{"compound": "amorphous In-Ga oxide (In:Ga = 1:1)", "system": "O atom (neighbours Ga at 1.83 Å (which has 4 O), Ga at 1.86 Å (5 O), In at 2.16 Å (6 O)), defect-free, quenched sample 6", "method": "HSE06 ΔSCF on r²SCAN geometries", "remark": "not checked against measurements; a learned potential made the glass", "ΔEB(O 1s) with respect to the pristine-film O average [eV]": 0.35}
{"compound": "Ti-doped 4H-SiC (P6₃mc, 1.3×10²¹ cm⁻³, 2.78% of C sites substituted)", "system": "periodic array of neutral dopants, site beside 4 Si (quasi-cubic), at the undoped r2SCAN lattice, second-lowest competing form, site symmetry m", "method": "DFT (r2SCAN)", "remark": "not checked against measurements", "energy relative to the preferred form with site symmetry m [eV]": 0.80, "average bond length around Ti [Å]": 2.351, "shortest bond length around Ti [Å]": 2.049, "d_max(Ti–NN) [Å]": 2.671, "magnitude of the Ti off-centring from the lattice site [Å]": 1.33}
{"compound": "Cl2 on the bare nickel (111) surface", "system": "coverage 1.20 per nm², reacted: split into 2 × Cl (on Ni), 1 Cl-Cl bond opened", "method": "r²SCAN+rVV10", "adsorbate Bader charge (all original atoms) [e]": -1.02, "ΔΦ [eV]": 0.05, "absolute net spin population of the adsorbate from Hirshfeld analysis [μB]": 0.15}
{"compound": "monoclinic hafnium oxide", "system": "H-Ba pair (H_i–Ba_Hf), total spin moment of 0 μB in the +1 charge state and 1 μB in the 0 charge state", "method": "DD-r²SCAN", "remark": "one charge is never the lowest (negative U); such values missed their lab check", "vertical emission energy for radiative electron capture at charge state +1 [eV]": 0.64}
{"compound": "hydroxylated α-Al2O3(1-102) (4.1 terminal OH/nm², 4.1 bridging OH/nm²)", "system": "band of the O-H stretch of OH bonded to Al (4 modes per cell) at the reacting site before the step O-H* + HfCl4 → O-HfCl3* + HCl, simulation cell of 1.2 nm²", "method": "DFT (PBEsol)", "remark": "not checked against measurements", "infrared band strength per cell for out-of-plane polarisation [km/mol]": 65}
{"compound": "adsorbed AlCl3 on IrAl(110) (mixed Al/Ir termination, PF3 precoverage 2.9 nm⁻²)", "system": "A = 1.02 nm²", "method": "rev-vdW-DF2", "remark": "this method missed its lab check on clean surfaces", "adsorption energy (negative values indicate binding) [eV]": -2.06, "adsorption energy penalty vs. the clean surface (positive = weaker binding) [eV]": 0.02}
{"compound": "w-aluminum nitride", "system": "substitutional Os on the Al site, total spin moment of 3 μB in the -2 charge state and 2 μB in the -3 charge state", "method": "r²SCAN + one-dimensional multiphonon theory with HSE06 coupling", "remark": "depends on where the coupling is taken; such values missed their lab check badly, and real capture can be far faster", "direct multiphonon-emission cross section for conduction-band electron capture at room temperature, q = -2 [cm²]": 8.1e-21}
{"compound": "gas-phase reaction between Sn(N(CH3)2)4 and Al(CH3)3 that forms Sn(N(CH3)2)3(CH3) and Al(N(CH3)2)(CH3)2", "method": "ωB97M-V//ωB97X-D3(BJ)", "κ_Eck at 100 °C for the highest-lying TS": 1, "κ_Eck at 200 °C for the highest-lying TS": 1, "κ_Eck at 300 °C for the highest-lying TS": 1, "κ_Eck at 400 °C for the highest-lying TS": 1}
{"compound": "ZB gallium arsenide", "system": "substitutional Mo on the Ga site, q = -1", "method": "DFT (r2SCAN)", "average Bader charge of 4 As atoms 2.4 Å from the defect center [e]": -0.66, "average Bader charge of 11 Ga atoms 4.0 Å from the defect center [e]": 0.64}
{"compound": "β-Si3N4(0001) with 6.0 OH and 6.0 NH per nm²", "system": "etch step (*N)Si(OH)3 + H2O(g) → *NH + Si(OH)4(g) (H2O breaking the last Si-N back bond, with a neighbouring group of the surface as the proton's relay; once the site has reacted with 2 H2O), 1.50 nm² cell", "method": "HSE06-D3(BJ)//r²SCAN+rVV10 with a ωB97M-V cluster correction", "remark": "not checked against measurements; a better way to the gas may need less; the reference surface relaxed to a lower form; the surface is metastable, as it has a lower form", "energy required to desorb the volatile reaction product [eV]": 1.05}
{"compound": "single-layer MoS2 with an amorphous Al2O3 overlayer", "system": "S atom (bonded to 3 Mo at 2.36 to 2.37 Å; 3.2 Å from the defect's centre; 1.5 Å into the monolayer MoS2 from the other interface) at an S vacancy (charge -1; spin moment 1 μB; 1.6 Å into the monolayer MoS2 from the interface) in a stack", "method": "PBEsol ΔSCF on HSE06+D3(BJ) geometries", "remark": "atoms' shifts narrowly missed their lab check; one small model of the interface", "ΔEB^initial(S 2p) vs. the same atom without the defect [eV]": -0.66, "ΔEB^final(S 2p), screening term only, vs. the same atom without the defect [eV]": 0.11}
{"compound": "4H-silicon carbide", "space_group": "P6_3mc, no. 186", "system": "vacancy-N pair (V_C–N_C), hexagonal and quasi-cubic C sites, net spin 0 μB at charge +1 and 1 μB at charge 0, metastable configuration at charge +1", "method": "DFT (r2SCAN)", "remark": "from an extrapolated curve; such barriers missed their lab check, and real ones can be far lower", "ΔEb for electron capture, q = +1 (classical, from potential energy curves along the configuration coordinate) [eV]": 0.32, "classical hole capture barrier at charge 0 from the configuration coordinate diagram [eV]": 0.42}
{"compound": "polar orthorhombic (Pca21) Hf0.5Zr0.5O2 with Er on 6.25% of the cation sites and compensating vacancies on 1.56% of the O sites", "system": "(111) film at +2% biaxial strain, one quasi-random Hf15Zr15Er2O63 cell, uniform polarization reversal with the polar and spacer layers swapping roles", "method": "HSE06 on r²SCAN+rVV10 geometries", "remark": "not checked against measurements", "ΔEsw (switching barrier) [meV per formula unit]": 28.3}
{"compound": "GaMe3 adsorbed on Si(111), with one F on each top Si atom", "system": "intact molecule, surface coverage 0.87 nm^-2", "method": "rev-vdW-DF2//r²SCAN+rVV10", "remark": "not checked against measurements; an idealized termination", "E_ads (negative for stable adsorption) [eV]": -0.29}
{"compound": "clean Al(111)", "system": "ordered monolayer of the phosphonic acid C6H6F9O3P (R-PO(OH)2 → RPO3H* + ½ H2, R = 1H,1H,2H,2H-perfluorohexyl)", "method": "BEEF-vdW on rev-vdW-DF2 geometries", "remark": "this kind of calculation missed its lab check", "molecular areal density of lowest energy per molecule (candidates 2.42, 2.9 and 3.63) [molecules/nm²]": 3.63}
{"compound": "clean (10-10) surface of GaN", "system": "Ge atom (in GeH3; bonded to 3 H, and to N of the surface) of reacted GeH4 (split into GeH3 (on N) and H (on Ga)), θ = 1.01 nm⁻²", "method": "r²SCAN on r²SCAN+rVV10 geometries", "remark": "other products may be lower", "ground-state Bader charge of Ge [e]": 1.48, "final-state Bader charge of Ge, including the core-hole charge [e]": 1.50, "increase in the adsorbate's Bader electron population with the core hole (an overestimate of the charge transfer)": 0.42}
{"compound": "amorphous Ga2O3 (a-Ga2O3)", "system": "O atom (bonded to 3 Ga; 2.92 Å from the defect) at an O vacancy holding two H (charge 0; as two H on metals; the missing O was bonded to 3 Ga; nearest metals Ga at 1.7 Å, Ga at 2.1 Å, Ga at 2.9 Å, Ga at 3.2 Å and Ga at 3.5 Å)", "method": "HSE06 on r²SCAN geometries", "remark": "such values missed their lab check; a learned potential made the glass", "¹⁷O QCC (C_Q) [MHz]": 5.79}
{"compound": "bare WC(0001), ending in W", "system": "ordered monolayer of the phosphonic acid C12H27O3P (R-PO(OH)2 → RPO3H* + ½ H2, R = dodecyl)", "method": "rev-vdW-DF2", "remark": "this kind of calculation missed its lab check", "molecular areal density of lowest energy per molecule (candidates 3.42, 3.9 and 4.55) [molecules/nm²]": 4.55}
{"compound": "Ga-Zn-O in the amorphous phase (Ga:Zn at. ratio 1:1)", "system": "Zn atom (bonded to 4 O at 1.91 to 2.11 Å) (the higher in coupling of 2 such), defect-free, melt-quenched sample 7", "method": "DFT (r2SCAN)", "remark": "such values missed their lab check; a learned potential made the glass", "⁶⁷Zn quadrupole coupling C_Q (eQV_zz/h) [MHz]": 37.9, "asymmetry ηQ of the quadrupole coupling tensor": 0.40}
{"compound": "amorphous In-Zn oxide (In:Zn = 1:2)", "system": "In atom (bonded to 5 O; 3.10 Å from the defect) at an O vacancy with one H 2.4 Å away (charge -1; as H on metal; the missing O was bonded to 2 In and 2 Zn; the metals nearest to the vacant site are In at 1.8 Å, Zn at 2.2 Å, In at 2.4 Å, Zn at 2.4 Å and Zn at 3.5 Å)", "method": "DFT (r2SCAN)", "remark": "such values missed their lab check, which had only other elements; a learned potential made the glass; it may ionize in a larger cell; metals trap two of the electrons, and in HSE06 such forms are almost never as stable as charge +1", "¹¹⁵In nuclear quadrupole coupling constant (C_Q) [MHz]": -149, "asymmetry ηQ of the quadrupole coupling tensor": 0.35}
{"compound": "RuSi", "space_group": "Pm-3m", "system": "dissolved V, rich limits set by the pure elements or spontaneous vacancies, ignoring other compounds", "method": "PBEsol on r²SCAN geometries", "remark": "the same calculation in r2SCAN missed its lab check; the lone guest isn't fully relaxed; this route is in doubt", "activation energy for Ru-vacancy-mediated diffusion at equilibrium under Ru-rich conditions, referenced to the most stable site [eV]": 5.58, "activation energy for Ru-vacancy-mediated diffusion at equilibrium under Si-rich conditions, referenced to the most stable site [eV]": 4.07}
{"compound": "H-passivated Ge(111)", "system": "reaction GeH3SiH3(g) + H* → GeH3* + SiH4(g) (exchange with a surface group; the molecule's Ge atom gives one of its own H atoms to the leaving group, and takes the surface's) at a surface Ge atom, surface supercell of 1.25 nm²", "method": "HSE06-D3(BJ)//r²SCAN+rVV10", "remark": "not checked against measurements", "binding energy before reaction (negative if bound) [eV]": -0.36, "energy of the separated products relative to the separated reactants [eV]": -0.53, "energy of the adsorbed products relative to the separated reactants, before desorption [eV]": -0.74, "energy needed to release the adsorbed product into the gas phase [eV]": 0.21}
{"compound": "product complex of the gas-phase abstraction Ru(CH2CHCHCH2)(PhEt) + O → Ru(cyclo[C(CHCH3)CHCHCHCHCH])(CH2CHCHCH2) + OH", "system": "triplet; PhEt: ethylbenzene", "method": "ωB97X-D3(BJ)", "r_C–H (bond cleaved in the reaction) [Å]": 2.99, "carbon-hydrogen bond order from Mayer analysis for the bond that the reaction breaks": 0.00, "O–H distance (bond formed in the reaction) [Å]": 0.96, "Mayer bond index of the O-H bond that the reaction creates": 0.96}
{"compound": "aqueous cleavage of the Ge-O bond of Ge(GeH3)3-OGeH3 (a cluster model of germanium's native oxide) by F⁻", "system": "1 M etchant, 3 more waters treated explicitly, associative channel", "method": "ωB97M-V/SMD//B3LYP-D4", "remark": "this method missed its lab check", "electronic complexation energy (reactant complex minus separated reactants) [kJ/mol]": -39.8, "E_elec rel. to isolated reactants (INT, adduct) [kJ/mol]": -26.9, "electronic energy of the product complex relative to the isolated reactants [kJ/mol]": -17.4}
{"compound": "Sn-doped polar orthorhombic HfO2 (Pca2₁) with Sn on 6.25% of cation sites", "system": "(001) film, in-plane biaxial strain 0%, a single quasi-random Hf30Sn2O64 configuration, best (lowest) unconstrained path found for reversing P in 32 f.u.", "method": "DFT-LDA", "remark": "not checked against measurements", "ΔEsw (switching barrier) [meV per formula unit]": 38.4}
{"compound": "CH3CHOH adsorbed on Cl-precovered Mo(110) with 8.9 Cl atoms per nm²", "system": "A = 1.12 nm²", "method": "RPBE//rev-vdW-DF2", "remark": "the same calculation in rev-vdW-DF2 missed its lab check on clean surfaces; the layer rearranges into a higher form than its reference, and a lower one may exist; an adsorbed state may be short-lived", "formation energy referenced to gas-phase CH4, H2O and H2 [eV]": 4.59, "adsorption energy penalty vs. the clean surface (positive = weaker binding) [eV]": 2.45}
{"compound": "Ga-Zn-O in the amorphous phase (Ga:Zn at. ratio 5:1)", "system": "O atom (bonded to 3 Ga; 3.45 Å from the defect) at an O vacancy holding one H (charge -1; as H on metal; the missing O was bonded to 2 Ga and 1 Zn; nearest metals Ga at 1.4 Å, Ga at 1.8 Å, Zn at 2.8 Å, Ga at 3.2 Å and Ga at 3.3 Å)", "method": "HSE06 on r²SCAN geometries", "remark": "such values missed their lab check; a learned potential made the glass; metals trap two of the electrons", "¹⁷O QCC (C_Q) [MHz]": 5.40}
{"compound": "reaction Rh(C2H4)2(acac)* → Rh(CH3C(O)CHC(CH2)O)(C2H4)2* + H* on Rh(100)", "system": "acac: acetylacetonate", "method": "RPBE//rev-vdW-DF2", "energy barrier for the surface reaction from the adsorbed initial state [eV]": 0.70, "TS energy vs. gas-phase reactant [eV]": 0.62}
{"compound": "Al(C2H5)3I adsorbed on Al/Cu-terminated θ-CuAl2(101)", "method": "r²SCAN+rVV10//rev-vdW-DF2", "remark": "the same calculation in rev-vdW-DF2 missed its lab check", "energy of formation from Al(s), CH4(g), HI(g) and H2(g) [eV]": 2.16}
{"compound": "amorphous In-Ga-Zn-O (In:Ga:Zn = 1:4:1)", "system": "Ga atom (bonded to 4 O; 3.40 Å from the defect) at interstitial H (charge -1; as H on metal; nearest metals Ga at 1.6 Å, Zn at 2.7 Å, Ga at 3.1 Å, Ga at 3.2 Å and Zn at 3.3 Å)", "method": "HSE06 on r²SCAN geometries", "remark": "such values missed their lab check; a learned potential made the glass; usually not the lowest form at this charge", "NQCC C_Q for Ga-71 [MHz]": -14.6}
{"compound": "hafnium silicate", "space_group": "I4_1/amd, no. 141", "system": "H-vacancy pair (H_i–V_O), q = -1", "method": "DFT (r2SCAN)", "remark": "the vacancy's electrons may be shared out unevenly", "Q_O (Bader, single atom at r = 3.9 Å from the defect centre) [e]": -1.49, "Q_O (Bader, single atom at r = 4.1 Å from the defect centre) [e]": -1.49}
{"compound": "first intermediate in the aqueous cleavage of the Si-N bond of Si(NHSiH3)2(NH2)-NHSiH3 (a cluster model of silicon nitride) by two HF", "system": "3 further explicit waters, etchant at 1 mol/L, its parts already together, associative path; at this point: adduct", "method": "B3LYP-D4/C-PCM", "internuclear distance of the scissile Si–N bond to the leaving group [Å]": 1.762, "d(Si–F) of the new bond [Å]": 1.747, "∠(new ligand–central atom–leaving group) [deg]": 89}